Computed values

## amorphous InGaZnO₄ generated with a cooling rate of 3 K/ps, O atom (bonded to 2 In and 2 Ga; 2.11 Å from the defect) at an O vacancy holding two H (charge 0; as two H on metals; the missing O was bonded to 3 Ga; nearest metals Ga at 1.6 Å, Ga at 2.1 Å, Ga at 2.8 Å, Ga at 2.9 Å and Zn at 3.3 Å)
DFT (r2SCAN) results
remark: not checked against measurements; a learned potential made the glass; includes a lasting rearrangement of the glass; with the core hole its sign may differ
O 1s XPS binding energy shift (initial-state approximation) referenced to the mean of all O sites in the defect-free film: -0.26 eV
initial-state ΔBE(O 1s) vs. the same atom without the defect: 0.22 eV

## clean monoclinic ZrO₂(1̄11), ordered monolayer of the thiol C4H10S (R-SH → RS* + H*, R = butyl, H* on a surface anion), 4.51 × 10¹⁴ molecules/cm², 2 per cell
rev-vdW-DF2 results
remark: not checked against measurements; protons moved, so the layer isn't quite the equation's product
energy of reaction per attached molecule starting from the unfunctionalised substrate and the gas (negative if downhill): -1.32 eV
area-normalized reaction energy with respect to the uncoated substrate and the vapor (negative values favorable): -5.9 eV/nm²

## 2H-AlN, Va_N, charge +2, spin 1/2, about C3v symmetry, nucleus: Al with 4 N at 1.88 to 1.89 Å, 3.14 Å from the atom with the most spin
DD-PBE0 on HSE06 geometries results
aluminum-27 nuclear quadrupole coupling eQV_zz/h: -0.75 MHz
spin density integrated over the atom's Voronoi cell: 0.005 electrons

## wurtzite GaN with Zn on 18.8% of the cation sites and compensating vacancies on 6.25% of the N sites, stress-free, one quasi-random Ga39Zn9N45 cell, uniform polarization reversal through the layered hexagonal structure
r2SCAN+rVV10 results
transition-state volume per cation: 22.37 Å³
saddle-point c/a ratio: 1.374
computed bandgap energy (at the transition state): 0.68 eV

## a single Cu adatom at a close-packed step, with W in every second site of its edge, of Cu(100)
transition-state theory on RPBE with PBEsol's prefactor results
remark: the same calculation in r2SCAN+rVV10 missed its lab check on barriers; the added element's arrangement is assumed
periphery-diffusion hopping rate per path along the foot of the step at 25 °C: 3.8e+08 s⁻¹
periphery-diffusion hopping rate per path along the foot of the step at 100 °C: 2.4e+09 s⁻¹
periphery-diffusion hopping rate per path along the foot of the step at 250 °C: 1.9e+10 s⁻¹
periphery-diffusion hopping rate per path along the foot of the step at 400 °C: 6.2e+10 s⁻¹

## gas-phase protolysis NiCp2 + HI → NiCpI + CpH
transition-state theory with Eckart tunneling on PW6B95-D3(BJ)//ωB97X-D3(BJ) results
remark: the same calculation in ωB97M-V missed its lab check on rates
log10 of the high-pressure-limit rate constant (cm³ molecule⁻¹ s⁻¹) at 100 °C: -22.3
log10 of the high-pressure-limit rate constant (cm³ molecule⁻¹ s⁻¹) at 200 °C: -20.3
log10 of the high-pressure-limit rate constant (cm³ molecule⁻¹ s⁻¹) at 300 °C: -18.9
log10 of the high-pressure-limit rate constant (cm³ molecule⁻¹ s⁻¹) at 400 °C: -18.0

## amorphous oxide with a metal composition of In:Ga:Zn = 1:1:2, O atom (bonded to 3 In and 1 Zn; 3.21 Å from the defect) at an O vacancy holding two H (charge 0; as two H on metals; the missing O was bonded to 3 In and 1 Zn; nearest metals In at 2.1 Å, Zn at 2.3 Å, In at 2.5 Å, In at 2.6 Å and Zn at 3.4 Å)
DFT (r2SCAN) results
remark: not checked against measurements; a learned potential made the glass; includes a lasting rearrangement of the glass; with the core hole its sign may differ
O 1s XPS binding energy shift (initial-state approximation) referenced to the mean of all O sites in the defect-free film: 0.71 eV
initial-state ΔBE(O 1s) vs. the same atom without the defect: 0.38 eV

## F on O's site in amorphous In-Ga-Zn oxide (In:Ga:Zn = 1:3:2), at an O site originally bonded to Ga at 1.84 Å, Zn at 1.98 Å, Ga at 2.01 Å, Zn at 2.16 Å
hybrid DFT (HSE06) results
remark: a learned potential made the glass; not checked against measurements; one site in one model
incorporation energy of ½F₂ into the O vacancy (initial charge 0, final charge +1, Fermi energy at the CBM, negative if exothermic): -3.81 eV
incorporation energy of ½F₂ into the O vacancy (initial charge +2, final charge +1, Fermi energy at the CBM, negative if exothermic): -3.92 eV

## fragmentation of gaseous B(CF₃)Cl₂ into BCl₂ and CF₃⁻ upon electron capture
CCSD(T)//ωB97X-D3(BJ) results
remark: not checked against measurements
thermodynamic threshold energy at 0 K: 2.54 eV

## adsorbate-free Pt(111), O atom (in C9H9O3Ru; bonded to C; O-C 1.17 Å; one of 2 alike) of the adsorbed product of the step Ru(dmbd)(CO)3 → C9H9O3Ru* + H* (Ru(dmbd)(CO)3 dissociates at a C-H bond of one of the diene's methyls; dmbd = 2,3-dimethylbutadiene), at a coverage of 0.94/nm²
RPBE ΔSCF on r2SCAN+rVV10 geometries results
remark: not checked against measurements; the program warned about the relaxation's electronic state; the product may have lower forms
vacuum-referenced O 1s BE shift (WF of the adsorbate-free surface added) from O bound to C in Ru(DMBD)(CO)₃ vapor: -2.34 eV

## amorphous In-Zn oxide (In:Zn = 1:3), O atom (bonded to 1 In and 3 Zn; 3.94 Å from the defect) at interstitial H (charge +1; as a hydroxyl; nearest metals Zn at 2.3 Å, Zn at 2.4 Å, Zn at 2.4 Å, Zn at 2.6 Å and Zn at 2.6 Å)
HSE06 on r2SCAN geometries results
remark: such values missed their lab check; a learned potential made the glass
C_Q(¹⁷O): -2.87 MHz

## Mo(C₂H₄)F₅ adsorbed on the Mo (110) facet
rev-vdW-DF2 results
remark: some starts fell apart, so it may be short-lived
total net Bader charge summed over the adsorbate atoms: -1.99 e
ΔWF on adsorption, 1.12 nm² per adsorbate: 0.75 eV
highest harmonic vibrational frequency of the adsorbate: 2937 cm-1